DFT results

Calculations on Al3In2BN6 [Cm, No. 8] with PET-MAD-S 1.6 (machine-learned potential) yield an energy of formation of -0.79 eV/atom.

With GGA-PBE, we obtain for a sheet of MnGaAlSe4 an energy of formation of -0.53 eV/atom.

With r²SCAN, we obtain for ordered Ge0.75Si1.25C [Pm, No. 6] an energy of formation of 0.57 eV/atom.

With PET-OMAD-S (machine-learned potential), we obtain for Hg2MgSe3 [Immm, No. 71] an energy of formation of -0.45 eV/atom.

With LAK, we obtain for PbSiCSn [R3m, No. 160] (remark: doubtful: it includes the strain energy of another functional's geometry) an energy of formation of 0.59 eV/atom.

Experiment gives NbN (phase not stated) a formation enthalpy of -59 kcal/mol (298 K). With GGA-PBEsol, we obtain for δ-NbN an energy of formation of -1.20 eV/atom.

Calculations on HfScSi [P63/mmc, No. 194] with r2SCAN+rVV10 (remark: doubtful: it includes the strain energy of another functional's geometry) yield an energy of formation of -0.51 eV/atom.

Calculations on SbTe3 [R3m, No. 160] with PBEsol+SOC (remark: doubtful: it includes the strain energy of another functional's geometry) yield an energy of formation of 0.05 eV/atom.